{"formula": "Sn3GeTe4", "sg": "R-3m", "xc": "r²SCAN+rVV10", "volume [Å³/atom]": 31}